Simulation summary

Task: estimate the r²SCAN on r²SCAN+rVV10 geometries result for intact adsorbed TaCl5 on β-Si<sub>3</sub>N<sub>4</sub>(0001) surface with 6.0 OH and 6.0 NH groups per nm² (at a coverage of 0.67/nm²) (remark: the surface is metastable, as it has a lower form; a bond of the surface opens).
Answer: E<sub>vac</sub>(with adsorbate) − E<sub>vac</sub>(without adsorbate) 0.64 eV

Q: What does r²SCAN on r²SCAN+rVV10 geometries give for reacted SF4 (split into F3S (with no bond to the surface) and F (on Hf)) on fluorinated monoclinic HfO2(-111), with 18.3 F per nm² (coverage 0.76 per nm²) (remark: the surface is metastable, as it has a lower form; other products may be lower)?
A: The E<sub>vac</sub>(with adsorbate) − E<sub>vac</sub>(without adsorbate) is -0.73 eV.

Q: What does r²SCAN on r²SCAN+rVV10 geometries give for the adsorbed product of the step O-ZnEt* + OH → O-Zn(OH)* + Et (earlier: ZnEt2 binds at O-H and loses Et as C2H6) on hydroxylated wurtzite ZnO(0001) with a bridging OH density of 5.6 × 10¹⁴ cm⁻² (at a coverage of 0.92/nm²) (remark: the slab has an unscreened polarization field; the product may have lower forms)?
A: The E<sub>vac</sub>(with adsorbate) − E<sub>vac</sub>(without adsorbate) is 0.70 eV.

Q: What does r²SCAN on r²SCAN+rVV10 geometries give for reacted CF2 (turned into CHF2 (with H from the slab, on O)) on 4H-SiC(0001) with each outermost Si capped by one OH (at a coverage of 1.02/nm²) (remark: an idealized termination; other products may be lower)?
A: The E<sub>vac</sub>(with adsorbate) − E<sub>vac</sub>(without adsorbate) is 0.34 eV.

Q: What does r²SCAN on r²SCAN+rVV10 geometries give for intact adsorbed BuNH2 on hydroxylated α-Al<sub>2</sub>O<sub>3</sub>(0001) (15.3 bridging OH/nm²) (at a coverage of 0.73/nm²)?
A: The E<sub>vac</sub>(with adsorbate) − E<sub>vac</sub>(without adsorbate) is -0.19 eV.

Q: What does r²SCAN on r²SCAN+rVV10 geometries give for the adsorbed product of the step O-BiCl2* + Sb(SiMe3)3 → O-BiCl(Sb(SiMe3)2)* + SiMe3Cl (earlier: BiCl3 binds at O-H and loses Cl as HCl) on (101) surface of α-cristobalite SiO<sub>2</sub> with a single-silanol density of 4.9 nm⁻² (at a coverage of 0.61/nm²) (remark: the product may have lower forms)?
A: The E<sub>vac</sub>(with adsorbate) − E<sub>vac</sub>(without adsorbate) is -0.58 eV.

Task: estimate the r²SCAN on r²SCAN+rVV10 geometries result for intact adsorbed H2O2 on OH-terminated anatase TiO<sub>2</sub>(001) (4.7 terminal OH nm⁻²) (at a coverage of 0.78/nm²) (remark: the real surface's full reconstruction is left out).
Answer: E<sub>vac</sub>(with adsorbate) − E<sub>vac</sub>(without adsorbate) -0.07 eV

Task: estimate the r²SCAN on r²SCAN+rVV10 geometries result for reacted CF2 (inserted into a surface Si-Si bond) on F-terminated Si(100)-(2×1) (one F per dimer atom) (at a coverage of 0.85/nm²) (remark: other products may be lower).
Answer: E<sub>vac</sub>(with adsorbate) − E<sub>vac</sub>(without adsorbate) 0.15 eV

Q: What does r²SCAN on r²SCAN+rVV10 geometries give for intact adsorbed HfCl4 on non-crystalline Ta<sub>2</sub>O<sub>5</sub> carrying 4.7 OH per nm² of surface (at a coverage of 0.79/nm²) (remark: one small patch, and a learned potential made the glass; the surface is metastable, as it has a lower form)?
A: The E<sub>vac</sub>(with adsorbate) − E<sub>vac</sub>(without adsorbate) is 1.44 eV.